We ran LAK on r2SCAN geometries on an O atom (bonded to 1 In, 1 Ga and 1 Zn; 2.76 Å from the defect) at an O vacancy holding two H (charge 0; as two H on metals; the missing O was bonded to 4 In; nearest metals In at 1.9 Å, In at 2.2 Å, In at 2.4 Å, In at 2.4 Å and Ga at 3.4 Å) in amorphous In-Ga-Zn oxide (In:Ga:Zn = 3:1:2) (remark: such values missed their lab check; a learned potential made the glass) and found that its ¹⁷O quadrupolar coupling constant C_Q is 3.84 MHz.